DFT results

initially bare GaAs(110), after adsorbing 6.7 HF per nm², 1.35 nm² cell
functional: r2SCAN+rVV10
number of cleaved back bonds in the supercell: 0.0

Zn5 cluster adsorbed on clean alpha-Al2O3(0001), lowest heaped or upright form
functional: r2SCAN+rVV10
minimum Zn–Zn distance within the cluster: 2.47 angstrom
shortest bond length to surface O: 2.07 angstrom
net atomic charge summed over the cluster, Bader method: 0.24 e
cluster-projected net spin moment, Hirshfeld scheme: 0.0 μ_B
cluster–support adhesion energy, E_adh (gas-phase cluster fixed in the adsorbed geometry as reference, positive for binding): 3.89 eV

O2 adsorbed at the hydroxylated (111) facet of bixbyite-structured In2O3 bearing 3.4 bridging OH groups per nm², coverage 0.56 per nm², intact
functional: rev-vdW-DF2//r2SCAN+rVV10
remark: not checked against measurements
adsorbate binding energy Eb (more negative = stronger binding): -0.15 eV

bare Ru(0001), reaction Ru(EtCp)(NC4H4) → Ru(EtCp)* + NC4H4* (Ru(EtCp)(NC4H4) = (ethylcyclopentadienyl)(pyrrolyl)ruthenium) at a full inhibitor layer of butanethiol (bound by BuSH → C4H9S* + ½ H2; 5.7 per nm²), 1.57 nm² cell, gas at 10 Pa
functional: transition-state theory on r2SCAN+rVV10
remark: not checked against measurements; from a constrained structure, not a true saddle; the final products' energy is unknown; the inhibitors move aside, over an unknown barrier; with estimated vibrations
common logarithm of the net per-site reaction rate in s⁻¹ at 150 °C, competition from other reactions ignored: -63.3
common logarithm of the net per-site reaction rate in s⁻¹ at 250 °C, competition from other reactions ignored: -51.4
common logarithm of the net per-site reaction rate in s⁻¹ at 350 °C, competition from other reactions ignored: -43.3